{"formula": "orthorhombic Mn2 Ni1 S4(110)", "sg": "Imma", "xc": "r2SCAN", "surface formation energy [J m⁻²]": 0.55}
{"formula": "Lu15InO16Se8", "sg": "Cm", "case": "(130) surface", "xc": "r2SCAN", "surface formation energy [J m⁻²]": 0.88}
{"formula": "Li2SrPbO4", "sg": "I-42m", "case": "(100) surface", "xc": "r2SCAN", "surface formation energy [J m⁻²]": 0.94}
{"formula": "BaWO4-II(001)", "xc": "r2SCAN", "surface formation energy [J m⁻²]": 0.49}
{"formula": "orthorhombic Bi16 Mg7 O48 Tl1(010)", "sg": "Fmmm", "xc": "r2SCAN", "surface formation energy [J m⁻²]": 0.99}
{"formula": "C15 Laves phase BaPd2", "sg": "Fd-3m", "case": "(100) surface", "xc": "r2SCAN", "surface formation energy [J m⁻²]": 0.92}
{"formula": "MgZn4O5", "sg": "P3m1", "case": "(11-21) surface", "xc": "r²SCAN+rVV10", "remark": "may be polar", "surface formation energy [J m⁻²]": 1.54}
{"formula": "tetragonal Al12 Sr1(101)", "sg": "I4/mmm", "xc": "r2SCAN", "surface formation energy [J m⁻²]": 0.87}
{"formula": "tetragonal C2 Si1 V5(103)", "sg": "I4/mcm", "xc": "r2SCAN", "surface formation energy [J m⁻²]": 3.20}
{"formula": "monoclinic Cr1 Li4 O6 Pd1(021)", "sg": "C2", "xc": "r²SCAN+rVV10", "remark": "may be polar", "surface formation energy [J m⁻²]": 1.26}
{"formula": "monoclinic Ag2 Ga1 In1 Se2 Te2(10-1)", "sg": "C2", "xc": "r²SCAN+rVV10", "surface formation energy [J m⁻²]": 0.65}
{"formula": "Li4Mg", "sg": "R-3m", "case": "(01-15) surface", "xc": "r²SCAN+rVV10", "surface formation energy [J m⁻²]": 0.61}